Simulation summary

With HSE06+SOC, we obtain for the Al0.1875Ga0.8125As0.875P0.125–GaAs heterointerface, (001) orientation, at the in-plane lattice constant of GaAs a CBO (second layer − the first layer) of -0.185 eV, a VBO (first layer − the second layer) of -0.146 eV, a theoretical bandgap of the first layer of 1.635 eV and a theoretical bandgap of the second layer of 1.304 eV. Calculations on a crystalline Mo3Pt/amorphous HfO2 stack, with 7 interfacial O atoms per nm² with DFT (r2SCAN) (remark: a learned potential made the glass) yield a metal work function after separation from the dielectric of 5.471 eV and an unrelaxed W_sep of 2.386 J/m². With r²SCAN with HSE06 band edges, we obtain for Ti on top of ZnTe(001) (remark: this method failed a lab check: a barrier's change between two contacts on one III–V crystal; this method failed a lab check: a barrier's change between two nitrides or other such compounds on Si or Ge) a Schottky barrier height for electrons of 1.13 eV and a Schottky barrier height for holes of 0.83 eV. Calculations on a crystalline NiPt/amorphous ZrO2 stack, with 4.5 interfacial O atoms per nm² with DFT (r2SCAN) (remark: a learned potential made the glass; this method failed its lab check) yield a Φm,eff of 5.240 eV. Calculations on F-43m InSb(111)A on R-3 ZnTiO3(0001) with r²SCAN+rVV10 with HSE06 band edges yield a VBO (film − the substrate) of 3.62 eV and a CBO (film − the substrate) of -1.05 eV. With DFT (r2SCAN), we obtain for the Si–amorphous BO1.29N0.14 interface (remark: a learned potential made the glass; this method failed its lab check) a volumetric mass density of the gate dielectric of 1.561 g cm⁻³ and an electronic dielectric constant of the gate insulator of 2.032. Calculations on cubic DyH2(110) on cubic YNiBi(110) with r²SCAN+rVV10 yield a closest atomic contact across the interface of 1.62 angstrom and a dipole potential step across the interface of -1.72 eV. Calculations on MoS2 on MoTeSe with r²SCAN+rVV10 yield an adhesion energy of 17.60 meV Å⁻², an interfacial distance of 3.422 angstrom and an interlayer dipole step of 0.019 eV.